First-principles data

crystal & symmetry & functional & result \\
\hline
O3 Sb1 Tl1 & P$\bar{3}$1c, No. 163 & r2SCAN+rVV10 & pressure coefficient of the band gap dE_g/dP -199 meV/GPa; calculated volumetric deformation potential of the energy gap 5.10 eV; calculated rate of change of the minimum vertical gap with the natural logarithm of volume 5.39 eV; bulk modulus 25.7 GPa \\
Pt1 S1 Te2 Y4 & P2/m, No. 10 & r2SCAN+rVV10 & calculated band gap 0.0 eV \\